B3LYP-D4/C-PCM gives Si–O bond cleavage by NH3 in the low-k organosilicate cluster model Si(OSiH3)2(CH3)-OSiH3 in aqueous solution (3 additional explicit H₂O, etchant at 1 mol L⁻¹, associative reaction path) (remark: this method missed its lab check) a Gibbs energy rise at 25 °C (between the two points that set ωB97M-V's barrier) of 135.3 kJ/mol. r²SCAN + Boltzmann transport with a constant mean free path gives Pt2Li [Fd-3m] (after r2SCAN structural relaxation) (remark: this method missed its lab check) an ordinary weak-field Hall coefficient at 295 K (negative if electron-like) of 1.70 ×10⁻¹⁰ m³/C. r²SCAN+rVV10 gives SrTiO3 (perovskite, 4 f.u. cell, 1 La in place of Sr, 1 Al in place of Ti) (epitaxial (110) film at a biaxial strain of +2%, most stable of the arrangements tested, P1 structure) (remark: not checked against measurements; for one orientation of the dopants) a mean bond length of Al of 1.935 Å, a shortest bond of Al of 1.914 Å, an effective coordination number of Al of 6, a largest displacement of Al from its ideal site of 0.02 Å and a largest displacement of O from its ideal site of 0.32 Å. r2SCAN meta-GGA predicts that a Si dangling bond (backed by two Si and one O) with added F near the interface of La-doped HfO2/SiO2 on Si(001) (0.4 Å inside the Si from interface 4, where its bottom (001) surface meets SiO2) (remark: one site in one model; the site was built around H, so may be tight; a lower structure may be missing; not checked against measurements) has a binding energy (positive if bound) relative to a free F atom (charge 0 before and after) of 6.32 eV, a binding energy (positive if bound) relative to a free F atom (Fermi level at the VBM of Si) of 6.32 eV, a binding energy (positive if bound) relative to a free F atom (Fermi level at mid-gap of Si) of 6.32 eV and a binding energy (positive if bound) relative to a free F atom (Fermi level at the CBM of Si) of 6.32 eV. r²SCAN on HSE06 geometries predicts that a complex of a H interstitial defect and O-site C (H_i–C_O) in monoclinic ZrO2 (charge 0, spin 1/2, on the O site with 3 Zr at a mean 2.09 Å, about C1 symmetry, nucleus: Zr with 6 O at 2.04 to 2.29 Å and 1 C at 2.33 Å, 2.33 Å from the atom with the most spin) (remark: this charge is never the stable one; the isotropic part is numerically unsure by about 3 MHz; the isotropic part lacks core polarization; in a test radical the isotropic part was over 25% off the all-electron value) has an isotropic ⁹¹Zr hyperfine coupling a of -34.8 MHz. vdW-DF2 predicts that Bi(OtBu)3 adsorbed on bare Cu(111) (adsorbed as the whole molecule, 0.67 per square nanometre) (remark: the same calculation in r2SCAN+rVV10 missed its lab check) has an adsorption energy (negative if bound) of -1.48 eV. r²SCAN-D4/SMD//B3LYP-D4 predicts that the aqueous cleavage of the Sn-O bond of Sn(OH)3-OIn(OH)2(H2O) (a cluster model of an oxide of In, Ga, Zn or Sn, such as IGZO or ITO) by oxalic acid (plus 3 explicit H2O, etchant conc. 1 M, route beginning with attachment of the incoming group to the metal) (remark: this method missed its lab check; includes the metal's uptake of water; the metal may hold too few waters; forms with a further bridge, which can be much lower, were left out) has a Gibbs energy of the reactant complex relative to the separated reactants (25 °C) of -32.5 kJ/mol, a Gibbs energy of the intermediate relative to the separated reactants (with the bond whole and a new group other than water on the metal, 25 °C) of -79.5 kJ/mol, a Gibbs energy of the second transition state relative to the separated reactants (Sn-O breaks, 25 °C) of -12.2 kJ/mol and a Gibbs energy of the product complex relative to the separated reactants (25 °C) of -29.6 kJ/mol. HSE06 hybrid DFT predicts that Si-site Zn (Zn_Si) in sinoite (Si2N2O) (charge +1, spin 3/2, about C1 symmetry, nucleus: Zn with 1 O at 1.81 Å and 3 N at 1.92 to 1.97 Å, part of the defect, 1.97 Å from the atom with the most spin) (remark: not fully relaxed; the isotropic part lacks core polarization) has a principal ⁶⁷Zn hyperfine value (smallest in size) of -16.1 MHz, a principal ⁶⁷Zn hyperfine value (middle in size) of -20.2 MHz and a principal ⁶⁷Zn hyperfine value (largest in size) of -21.9 MHz. HSE06 on r²SCAN geometries gives a Zn atom (bonded to 4 O; 3.75 Å from the defect) at an O vacancy (charge 0; the missing O was bonded to 1 In, 1 Ga and 1 Zn; nearest metals Zn at 1.7 Å, In at 1.8 Å, Ga at 2.4 Å, Zn at 2.9 Å and In at 3.2 Å) in In-Ga-Zn oxide (amorphous, 2:1:2 metal atomic ratio) (remark: such values missed their lab check; a learned potential made the glass) a quadrupole coupling C_Q of ⁶⁷Zn of -18.1 MHz. r²SCAN+rVV10 gives the reaction [C5H7O2]* + Ru(tmm)(CO)3 → [C5H7O2]Ru(tmm)(CO)2* + CO (Ru(tmm)(CO)3 = tricarbonyl(trimethylenemethane)ruthenium) at a full inhibitor layer of acetylacetone (enol) (bound by Hacac → C5H7O2* + ½ H2; 2.7 per nm²) on bare cobalt(0001) (in-plane cell area 1.47 nm²) (remark: an unconfirmed saddle) a reacting Ru-O distance at the transition state of 2.67 Å and a reacting Ru-C distance at the transition state of 2.62 Å. r2SCAN meta-GGA gives Mg-substituted wurtzite ZnO (16.7% cation-site substitution) ((0001) growth plane, +2% biaxial strain, one quasi-random Zn40Mg8O48 simulation cell, free of domain walls) (remark: not checked against measurements) a piezoelectric constant e33 of 1.68 C/m², a piezoelectric constant e31 of -0.50 C/m², a piezoelectric constant e15 of -0.40 C/m² and a piezoelectric constant e31,f of a clamped film of -1.55 C/m². r2SCAN meta-GGA predicts that a Zn atom (bonded to 3 O; to 4 O without the defect; 2.55 Å from the defect) at interstitial H (charge -1; as a hydroxyl; nearest metals Ga at 2.3 Å, Zn at 2.6 Å, In at 2.8 Å, In at 2.8 Å and Zn at 2.9 Å) in underdense amorphous InGaZnO4 of density 5.53 g/cm³ (remark: not checked against measurements; a learned potential made the glass; it may ionize in a larger cell; metals trap two of the electrons, and in HSE06 such forms are almost never as stable as charge +1; includes a lasting rearrangement of the glass; without the cell's charged background, about 0.2 eV higher per unit of positive charge; with the core hole its sign may differ) has an initial-state Zn 1s binding-energy shift (relative to its element's mean in the defect-free film) of 0.83 eV and an initial-state Zn 1s binding-energy shift (relative to the same atom without the defect) of 0.85 eV. transition-state theory on CCSD(T)//PBE0-D3(BJ) predicts that the gas-phase reaction AlMe2(OMe) → AlHMe2 + HCHO (remark: not checked against measurements; the saddle lies below the separated products) has a log10 of the high-pressure rate constant in s⁻¹ (200 °C) of -8.7, a log10 of the high-pressure rate constant in s⁻¹ (300 °C) of -4.8 and a log10 of the high-pressure rate constant in s⁻¹ (400 °C) of -2.1. harmonic transition-state theory on r²SCAN+rVV10//rev-vdW-DF2 predicts that Zn(C2H5)(a) + RhF6(a) → Zn(C2H5)F(a) + RhF5(a) on a Rh(111) surface (remark: the same calculation in rev-vdW-DF2 missed its lab check on barriers; the energy of spin polarization is rev-vdW-DF2's; the saddle is only one stage's, and another may be higher; DFT didn't follow the whole path; the slab's lower magnetic state isn't used) has a log10 of the forward rate constant in s⁻¹ (200 °C, per site at unit coverages) of 13.0, a log10 of the forward rate constant in s⁻¹ (300 °C, per site at unit coverages) of 13.1 and a log10 of the forward rate constant in s⁻¹ (400 °C, per site at unit coverages) of 13.1. LAK + Landauer transport gives the asymmetric 35.4° grain boundary (1 -4 1)/(-11 -4 5) (Σ27) in bcc Ta (remark: the same calculation in r2SCAN missed its lab check) a specific resistance of 0.959 fΩ m², a mean electron reflection probability (incident from the (1 -4 1) grain) of 61.6 %, a mean electron reflection probability (incident from the (-11 -4 5) grain) of 61.2 % and a Landauer conductance per area of 0.6404 ×10¹⁵ S/m². RPBE//rev-vdW-DF2 gives the elementary step BN* → B* + N* on the Ru/Si-terminated (110) surface of RuSi in the CsCl structure (remark: not checked against measurements; the surface itself rearranges) a reaction energy (each species adsorbed separately) of 1.05 eV. RPBE//rev-vdW-DF2 predicts that the elementary step HCOOH* + F* ⟶ HCOO* + HF* on F-precovered Mo(110) at 10.7 F per nm² (slab cell with a surface area of 1.12 nm²) (remark: the layer rearranges into a higher form than its reference, and a lower one may exist; the layer has a lower arrangement that the search missed) has an activation barrier from the separately adsorbed reactants of 0.68 eV. r2SCAN meta-GGA gives InP (space group F-43m) doped with 6.1×10²⁰ cm⁻³ Sn occupying 3.12% of the In sublattice (non-SOC calculation, ordered array of charge-neutral dopants, undoped r2SCAN+rVV10 cell parameters) (remark: not checked against measurements; one dopant per cell can't show mixed charge states) a number of free electrons per dopant of 1. r²SCAN+rVV10 with PBEsol's Born charges and ε∞ predicts that perovskite-type BaTiO3 in which tin replaces 4 of the titanium atoms in 8 formula units (one quasi-random cell, stress-free, space group Cc, pseudocubic axes a ≤ b ≤ c, single domain at 0 K and fixed strain) (remark: this method missed its lab check) has a lowest principal static permittivity of 26.1, a middle principal static permittivity of 27.0 and a highest principal static permittivity of 29.6. LAK on r²SCAN geometries gives an In atom (bonded to 6 O at 2.05 to 2.57 Å) in amorphous In-Zn oxide (In:Zn = 1:3) (defect-free, quenched sample 3) (remark: such values missed their lab check, which had only other elements; a learned potential made the glass) a quadrupole coupling C_Q of ¹¹⁵In of -294 MHz. rev-vdW-DF2 gives the SiH adsorbate on the Co/Si-terminated CoSi(100) slab with a pre-existing Si adlayer of 12.8 atoms nm⁻² (slab cell with a surface area of 1.17 nm²) (remark: the surface itself rearranges; the layer rearranges into a higher form than its reference, and a lower one may exist) a shortest bond from adsorbate Si to surface Si of 2.35 Å and a Si-H bond length within the adsorbate of 1.50 Å. PBE0-D3(BJ)//ωB97X-D3(BJ) predicts that the gas-phase dissociative ionization e⁻ + IrFCl → IrF + Cl⁺ + 2 e⁻ (remark: not checked against measurements; includes a large, rough spin-orbit shift) has a thermochemical threshold energy at 0 K of 17.12 eV. PBEsol on rescaled r²SCAN geometries gives one additional Cl atom incorporated in an amorphous WN matrix (in one cell, at the most stable site, with nearby atoms W 2.40, W 2.40, N 2.52, N 2.68, W 3.05 Å away, without zero-point energy) (remark: not checked against measurements; the glass itself settled at a site, which makes this unsure; a most stable site has a host atom moved to another place, and a lower one may have been missed; a learned potential made the glass) a solution energy at the most stable site (per atom, from Cl2 gas) of -0.08 eV. PBEsol ΔSCF on HSE06 geometries predicts that an O atom (bonded to 4 Hf at 2.10 to 2.45 Å; 2.4 Å from the defect's centre; 2.5 Å into the monoclinic HfO2 from the interface) at an O vacancy (charge +1; spin moment 1 μB; 1.5 Å into the monoclinic HfO2 from the interface) in a stack of layer of (001)-oriented m-HfO2 with an amorphous SiO2 underlayer (remark: atoms' shifts narrowly missed their lab check; one small model of the interface; the mean of any spin-split line) has a core-level O 1s binding-energy shift (relative to the same atom without the defect) of 0.46 eV. r²SCAN+rVV10 gives AlCl3 adsorbed on α-quartz SiO2(10-10) with 7.6 vicinal silanols per nm² (adsorbed as the whole molecule, 0.76 per square nanometre) a deformation energy of the surface of 0.57 eV, a deformation energy of the adsorbate of 0.45 eV, an interaction energy of the deformed adsorbate and surface of -2.81 eV, a nonlocal dispersion term of the adsorption energy of -0.31 eV, a zero-point energy change on adsorption of 0.03 eV and a highest harmonic wavenumber of the adsorbate of 558 cm-1. r2SCAN meta-GGA gives an O vacancy near the interface of SiO2 on the polar faces of GaN (5.9 Å into the amorphous SiO2 from interface 2, the N face, (000-1), of GaN against SiO2, at a site bonded to 2 Si) (remark: one site in one model; shallow levels aren't counted; includes a wider rearrangement of the stack) a stable charge with the Fermi level at the VBM of GaN of 2 e and a stable charge with the Fermi level at the CBM of GaN of 0.00 e. r²SCAN with semicore states gives an O atom (bonded to 2 In and 2 Zn at 1.94 to 2.12 Å) in amorphous In-Ga-Zn oxide (In:Ga:Zn = 2:1:1) (defect-free, quenched sample 4) (remark: such values missed their lab check; a learned potential made the glass) a quadrupole coupling C_Q of ¹⁷O of -2.64 MHz. r²SCAN+rVV10//rev-vdW-DF2 gives Ru(tmm)(CO)3 adsorbed on Ru(0001) (tmm: trimethylenemethane) (remark: the same calculation in rev-vdW-DF2 missed its lab check on binding energies; some starts fell apart, so it may be short-lived) a harmonic free energy of adsorption at 10 Pa (200 °C) of -2.67 eV, a harmonic free energy of adsorption at 10 Pa (300 °C) of -2.37 eV and a harmonic free energy of adsorption at 10 Pa (400 °C) of -2.08 eV. r2SCAN meta-GGA predicts that a Ga atom (with a share of the trapped electrons; neighbours O at 1.87, 1.89 and 2.08 Å; nearest metal Ga at 2.52 Å; 1.71 Å from the defect) at an O vacancy (charge 0; the missing O was bonded to 3 Ga; nearest metals Ga at 1.6 Å, Ga at 1.7 Å, Ga at 2.4 Å, Ga at 2.8 Å and Ga at 3.2 Å) in In-Ga-Zn oxide (amorphous, 1:4:1 metal atomic ratio) (remark: a learned potential made the glass) has a gain of s electrons in the atom's sphere (relative to the same atom without the defect) of 0.12. HSE06 ΔSCF on r²SCAN geometries predicts that a complex of a vacancy on the O sublattice and Ga-site Mg (V_O–Mg_Ga) in β-Ga2O3 [C2/m] (charge +1, on the O site with 4 Ga at 1.87 to 2.08 Å and the Ga site with 6 O at 1.94 to 2.08 Å, atom: Ga with 5 O at 1.86 to 2.05 Å, 2.3 Å from the defect) (remark: such values missed their lab check, which had only other elements) has a core-level Ga 2p binding-energy shift (relative to the same site in the perfect crystal) of 0.66 eV and a core-level Ga 2p binding-energy shift (relative to the mean over Ga's sites in the perfect crystal) of 0.62 eV. r²SCAN+rVV10 gives bis(cyclopentadienyl)dimethylhafnium adsorbed on a full inhibitor layer of aniline (bound by aniline + OH* → C6H6N* + H2O; 4.2 per nm²), less one molecule per cell, on a-HfO2 with a surface OH coverage of 6.7 per nm² (in-plane cell area 1.19 nm²) (remark: one patch of a glass that a learned potential made) a shortest distance from the molecule's C to an inhibitor's H of 2.78 Å, a height of the precursor's Hf above the undisturbed layer's top heavy atom of 1.5 Å and a net Bader charge of the adsorbed molecule of -0.01 e. HSE06 on r²SCAN+rVV10 geometries predicts that Y substituting for Hf paired with an O vacancy at the 180° domain wall on (100) in polar orthorhombic (Pca2₁) Hf0.5Zr0.5O2 (flipped tetragonal pattern, in-register polar layers, cation layers alternate along c, pair at (0, 0, 0) and (0.25, -0.25, 0.25) of nonpolar parent cell, total charge +1, O site CN 3, DW area 51 Å²/pair) (remark: not checked against measurements; the wall slides freely from some places; uncorrected for its images' field, which can attract the wall) has a binding energy to the wall (positive if they attract) of 1.388 eV.